Simulation summary

| compound | space group | case | method | result | experiment |
|---|---|---|---|---|---|
| WCoLa₃O₆S₃ | P6₃/m | - | r²SCAN | cohesive energy with spin-orbit coupling 6.23 eV/atom | - |
| C<sub>8</sub>H<sub>10</sub>N<sub>6</sub>O<sub>2</sub> | P2<sub>1</sub>/c, #14 | - | r2SCAN+rVV10 shifted to the HSE06 gap | refractive index at long wavelengths 1.79; electronic permittivity 3.21; refractive index at 589 nm 1.84; birefringence at long wavelengths 0.599; birefringence at 589 nm 0.685; Abbe number 21 | - |
| MgAl(HPO<sub>4</sub>)(PO<sub>4</sub>)·2H<sub>2</sub>O | P2<sub>1</sub>, #4 | - | r²SCAN | volume 9.9 Å³/atom | - |
| CsWCl<sub>6</sub> | R-3, #148 | - | r2SCAN+U+rVV10 | field gradient Vzz (Cs) -2.27 ×10²¹ V/m²; field gradient's asymmetry (Cs) 0.02; quadrupole coupling size (Cs) 0.189 MHz; highest NQR line (Cs) 0.040 MHz; field gradient Vzz (W) -31.6 ×10²¹ V/m²; field gradient's asymmetry (W) 0.01 | - |
| NiPd<sub>3</sub>P<sub>2</sub> | Ibam, #72 | - | r²SCAN | interband ε2 (0.5 eV) 69; interband ε2 (0.75 eV) 36; interband ε2 (1 eV) 23; interband ε2 (1.25 eV) 20; interband ε2 (1.5 eV) 20; interband ε2 (2 eV) 12 | - |
| YScO<sub>3</sub> | R-3, #148 | - | GW (G0W0 from r2SCAN) | calculated least direct gap 7.02 eV; quasiparticle weight at valence top 0.77; quasiparticle weight at conduction bottom 0.82; calculated band gap with spin-orbit coupling 6.97 eV; calculated least direct gap with spin-orbit coupling 7.01 eV | YScO3 (phase not stated): band gap 5.8 eV (film, co-sputtered on Ge) |
| Ba<sub>2</sub>VF<sub>8</sub> | C2/m, #12 | - | r2SCAN+U shifted to the HSE06 gap | refractive index at long wavelengths 1.57; electronic permittivity 2.48; refractive index at 589 nm 1.59; birefringence at long wavelengths 0.027; birefringence at 589 nm 0.029; Abbe number 56 | - |
| CuAuSb<sub>3</sub> | P-6c2, #188 | - | r²SCAN | shear modulus 19.9 GPa; Young's modulus 54.9 GPa; Poisson ratio 0.38; density 9.19 g/cm³; hydrostatic bulk modulus 71.6 GPa; universal anisotropy index 0.32 | - |
| Ba<sub>5</sub>PtAu<sub>2</sub>O | Cmc2<sub>1</sub>, #36 | - | r²SCAN | resistivity times mean free path along worst axis 59.0 ×10⁻¹⁶ Ω m² | - |
| TaPt5Cu2 | I4/mmm | - | r²SCAN | absorption of a small sphere in water (400 to 700 nm) 9.4 μm²/μm³; absorption of a small sphere in water (700 to 1350 nm) 3.2 μm²/μm³ | - |
| C<sub>8</sub>H<sub>6</sub>Br<sub>2</sub>CuN<sub>2</sub> | C2/m, #12 | - | r2SCAN+rVV10 | nearest neighbours (C–H) 1.08 Å; nearest neighbours (C–N) 1.32 Å; nearest neighbours (Cu–N) 2.05 Å; nearest neighbours (Cu–Br) 2.39 Å | - |
| C18H15ClN2O2S | P-1 | - | r2SCAN+rVV10 | electrons per atom (filled shells, N 2p) 3.6; band centre from the valence band top (filled shells, N 2p) -3.30 eV; electrons per atom (filled shells, S 3p) 1.7; band centre from the valence band top (filled shells, S 3p) -6.92 eV; electrons per atom (filled shells, Cl 3p) 5.1; band centre from the valence band top (filled shells, Cl 3p) -3.34 eV | - |
| KGeBrF<sub>2</sub> | P2<sub>1</sub>/m, #11 | - | r2SCAN+rVV10 | field gradient Vzz (K) 1.02 ×10²¹ V/m²; field gradient's asymmetry (K) 0.57; quadrupole coupling size (K) 1.49 MHz; highest NQR line (K) 0.783 MHz; field gradient Vzz (Ge) -17.4 ×10²¹ V/m²; field gradient's asymmetry (Ge) 0.32 | - |
| K<sub>2</sub>S<sub>2</sub>O<sub>6</sub> | P321, #150 | - | r²SCAN | energy above hull 27 meV/atom; cohesive energy 4.24 eV/atom; density 2.28 g/cm³ | density 2.27 g/cm³ (hexagonal) |
| Sr<sub>3</sub>(BO<sub>3</sub>)As | P6<sub>3</sub>/mmc, #194 | - | r²SCAN | bulk modulus 60 GPa | - |
| barentsite (Na<sub>7</sub>Al(CO<sub>3</sub>)<sub>2</sub>(HCO<sub>3</sub>)<sub>2</sub>F<sub>4</sub>) | - | - | HSE | calculated least direct gap 7.04 eV; calculated band gap with spin-orbit coupling 7.01 eV | - |
| La<sub>2</sub>RhGa<sub>4</sub>Sn<sub>2</sub> | I4/mmm, #139 | - | r²SCAN | states at the Fermi level per eV per atom of its element (Sn 5p) 0.23 | - |
| MgCO<sub>3</sub>·3H<sub>2</sub>O | P2<sub>1</sub>/c, #14 | - | r2SCAN+rVV10 | mean electron effective mass 0.60 m_e | - |
| Si<sub>3</sub>Cl<sub>8</sub> | F-43c, #219 | - | r2SCAN+rVV10 | distance to the next valence band 0.00 eV | - |
| CaPt<sub>2</sub>GeSi | P4/nmm, #129 | - | r²SCAN | formation energy -0.92 eV/atom | - |
| NbWO<sub>4</sub> | Cmmm, #65 | - | r2SCAN+U | electron mass (along b) 0.49 m_e; electron mass (along c) 0.79 m_e; electron mass (along a) 32 m_e | - |
| Ti3Ru4Al | R-3m | 99Ru Mössbauer spectrum | r²SCAN | mean isomer shift against Ru metal -0.10 mm/s | - |
| Hf<sub>5</sub>MoN<sub>6</sub> | C2/m, #12 | - | r²SCAN | interband ε2 (0.5 eV) 13; interband ε2 (0.75 eV) 6.7; interband ε2 (1 eV) 11; interband ε2 (1.25 eV) 30; interband ε2 (1.5 eV) 40; interband ε2 (2 eV) 24 | - |
| CaNbWO<sub>6</sub> | Pc, #7 | - | r2SCAN+U | distance to the next valence band of its spin 2.29 eV | - |